Tl₄InP₃S₃ (space group No. 25) by r2SCAN -> avg. distance from Tl to its 4 NNs 2.590 Å
SrTlClBr2 (space group P21/m) by r2SCAN -> avg. distance from Tl to its 4 NNs 3.229 Å